## reaction Ru(CH3)Cp(CO)2* + O* → Ru(CH3)Cp(CO)* + CO2* on Ru(0001)
RPBE//rev-vdW-DF2 results
remark: a lower path, on which other bonds change too, may exist
activation barrier from the separately adsorbed reactants: 1.81 eV